First-principles data

When the etch step (*Ge)2(*GeBr)GeBr + H2O(g) → (*Ge)2GeBr(OH) + *GeHBr (H2O breaking the Ge-Ge dimer bond) on Ge(100)-(2×1), with one Br on each dimer atom (1.28 nm² cell) is calculated with r2SCAN+rVV10 (remark: not checked against measurements), the adsorption energy E_ads before reaction (negative = exothermic) is -0.51 eV, the reaction energy from separated reactants to product is 1.02 eV and the product energy relative to the separated reactants at the best site found is 0.74 eV.
When a C atom (in C2F3O2; bonded to 2 O and C) of the adsorbed product of the step OH* + CF3COOH → O2CCF3* + H2O on SnO2(110) (rutile), hydroxylated, with 4.7 terminal OH/nm² and 4.7 bridging OH/nm² (θ = 0.78 nm⁻²) is calculated with r2SCAN ΔSCF on r2SCAN+rVV10 geometries (remark: not checked against measurements; the product may have lower forms; less sure, as electrons probably drifted into a level that the hole pulls down), the BE(C 1s) − BE(C 1s, C bonded to 2 O and C in CF3COOH gas) is -2.11 eV and the core-hole screening contribution to the C 1s binding energy shift with respect to C bound to 2 O and another C in gaseous CF3COOH is -1.73 eV.